DFT results

Formula & Symmetry & Case & Theory & Density of states within about 0.4 eV of the Fermi level [states/eV per atom] \\
\hline
hexagonal Hf4C2SbAs & P-6m2 & niobium on the hafnium site (Nb_Hf) (site 1 of 2), on 1 of 16 sublattice sites & rev-vdW-DF2 & 0.419 \\